Q: What does PBEsol give for GaIn$_3$Te$_4$ (Pmmm, #47)?
A: The D(E) averaged from about 0.4 eV below to about 0.4 eV above E$_F$ is 0.402 states/eV per atom.

Q: What does PBEsol give for Ag substituting for Pt (12-fold site) in TiPt2CuAl2 (P2/m) (1 in 12)?
A: The D(E) averaged from about 0.4 eV below to about 0.4 eV above E$_F$ is 0.471 states/eV per atom.